Calculated properties

When a (111) slab of B33 NiZr (spin-unpolarized) is calculated with DFT (r2SCAN), the work function is 3.85 eV.